Task: estimate the PBE result for LuYO3 (P3m1) (on the lattice of LaYO3) (remark: doubtful).
Answer: average nearest-neighbour interatomic distance 2.322 Å

Q: What does PBE give for a sheet of BiAsSTe2?
A: The average nearest-neighbour interatomic distance is 2.848 Å, the out-of-plane distance between the outermost atoms is 7.030 Å, the unit-cell edge length a is 4.129 Å and the average As-site bond length (6 nearest neighbors) is 2.932 Å.

Q: What does PBE give for Ni4PdFe3Mn2 (#99) (under uniaxial strain of +1.5% in the [110] direction, other dimensions fixed)?
A: The average nearest-neighbour interatomic distance is 2.535 Å, the shortest Fe–X distance (X in the first shell) is 2.510 Å and the largest Fe–ligand distance in the first coordination shell is 2.702 Å.

Task: estimate the PBE result for a two-dimensional (2D) nanosheet of MoNbS4 (strained +1% along both in-plane axes).
Answer: average nearest-neighbour interatomic distance 2.438 Å, out-of-plane distance between the outermost atoms 3.104 Å, shortest Nb–X distance (X in the first shell) 2.464 Å and largest Nb–ligand distance in the first coordination shell 2.488 Å

Task: estimate the PBEsol result for Nb4MoN5 (#71) (constrained to the ZrNb4N5 lattice).
Answer: average nearest-neighbour interatomic distance 2.184 Å and average Mo-site bond length (6 nearest neighbors) 2.230 Å

Q: What does PBEsol give for VInO4 (#88) (constrained to the YVO4 lattice)?
A: The average nearest-neighbour interatomic distance is 1.835 Å and the average In-site bond length (8 nearest neighbors) is 2.337 Å.

Task: estimate the r²SCAN result for Rb2PtC2 (P-3m1) (on the lattice of K2PtC2).
Answer: average nearest-neighbour interatomic distance 2.099 Å and average Rb-site bond length (3 nearest neighbors) 3.002 Å

Task: estimate the PBEsol result for GaAlB2N4 (Amm2) (+2% uniaxial strain along [100], other dimensions held).
Answer: average nearest-neighbour interatomic distance 1.700 Å, shortest Ga–X distance (X in the first shell) 1.890 Å and largest Ga–ligand distance in the first coordination shell 1.902 Å

Task: estimate the r²SCAN result for NbHfC2 (#166) (constrained to the HfWC2 lattice).
Answer: average nearest-neighbour interatomic distance 2.231 Å and average Nb-site bond length (6 nearest neighbors) 2.221 Å

Q: What does PBE give for MoTi2ZrN4 (#160) (under +3.38% shear between [0001] and [1-100])?
A: The average nearest-neighbour interatomic distance is 2.142 Å, the shortest Zr–X distance (X in the first shell) is 2.228 Å and the largest Zr–ligand distance in the first coordination shell is 2.288 Å.

Task: estimate the PBEsol result for In3Au (#139) (remark: doubtful).
Answer: average nearest-neighbour interatomic distance 3.156 Å and unit-cell parameter c 8.936 Å

Q: What does r²SCAN give for ZrO2 (C2/m) (on the lattice of TiO2)?
A: The average nearest-neighbour interatomic distance is 1.907 Å and the mean first-shell distance at the Zr site is 1.983 Å.

Q: What does PBE+D3(BJ) give for Bi5SbSe6 (#156) (constrained to the Bi5SbTe6 lattice)?
A: The average nearest-neighbour interatomic distance is 2.974 Å and the mean first-shell distance at the Se site is 3.109 Å.

Task: estimate the PBE result for Pb4PtRh (#97) (under +4.5% shear between [001] and [110]).
Answer: average nearest-neighbour interatomic distance 2.947 Å, shortest Pb–X distance (X in the first shell) 2.933 Å and largest Pb–ligand distance in the first coordination shell 3.789 Å

Task: estimate the PBEsol result for a sheet of Ga2SeS (+1.5% biaxial strain in its plane).
Answer: average nearest-neighbour interatomic distance 2.419 Å, out-of-plane distance between the outermost atoms 4.676 Å, shortest Ga–X distance (X in the first shell) 2.385 Å and largest Ga–ligand distance in the first coordination shell 2.461 Å

Q: What does PBE give for ordered Ba0.5Ca0.5O (#123) (constrained to the BaSrO2 lattice)?
A: The average nearest-neighbour interatomic distance is 2.714 Å and the average Ca-site bond length (6 nearest neighbors) is 2.717 Å.

Q: What does PBEsol give for CdCrSi (C2) (on the lattice of PbCrSi) (remark: doubtful)?
A: The average nearest-neighbour interatomic distance is 2.520 Å and the mean first-shell distance at the Cd site is 3.165 Å.

Q: What does PBEsol give for ScLaO3 (#156) (constrained to the LaLuO3 lattice)?
A: The average nearest-neighbour interatomic distance is 2.190 Å and the average Sc-site bond length (4 nearest neighbors) is 2.114 Å.

Q: What does PBE give for PdPt3Fe4 (#65) (+1% biaxial strain parallel to (010), zero out-of-plane strain)?
A: The average nearest-neighbour interatomic distance is 2.709 Å, the shortest Pd–X distance (X in the first shell) is 2.716 Å and the largest Pd–ligand distance in the first coordination shell is 2.750 Å.

Q: What does PBE+D3(BJ) give for HfZrS4 (P-3m1) (+4.5% biaxial strain in the (0001) plane, other dimensions held)?
A: The average nearest-neighbour interatomic distance is 2.584 Å, the shortest Zr–X distance (X in the first shell) is 2.590 Å and the largest Zr–ligand distance in the first coordination shell is 2.590 Å.

Q: What does PBEsol give for CuAu-ordered InAgSe2 (#115) (+3% biaxial strain parallel to (110), zero out-of-plane strain)?
A: The average nearest-neighbour interatomic distance is 2.658 Å, the shortest Se–X distance (X in the first shell) is 2.658 Å and the largest Se–ligand distance in the first coordination shell is 2.659 Å.

Task: estimate the r²SCAN result for WMg4SiO8 (#156) (constrained to the Mg4GeSiO8 lattice).
Answer: average nearest-neighbour interatomic distance 1.834 Å and average W-site bond length (4 nearest neighbors) 1.918 Å

Q: What does PBEsol give for NiZnTe2 (#164) (constrained to the MnNiTe2 lattice)?
A: The average nearest-neighbour interatomic distance is 2.654 Å and the average Zn-site bond length (8 nearest neighbors) is 2.761 Å.

Q: What does PBE+D3(BJ) give for demicheleite-(I) (BiSI) (Pnma) (+3% uniaxial strain along [010], other dimensions held)?
A: The average nearest-neighbour interatomic distance is 2.817 Å, the shortest I–X distance (X in the first shell) is 3.228 Å and the largest I–ligand distance in the first coordination shell is 3.228 Å.